DFT results

With PBEsol+SOC, we obtain for LaPd3B in Pm-3m a DOS near E_F (about ±0.2 eV) of 0.844 states/eV per atom.
With SCAN, we obtain for NbMoPtNi in Pmmm a DOS near E_F (about ±0.2 eV) of 0.711 states/eV per atom and a Fermi-surface average of v_F of 3.983 10⁵ m/s.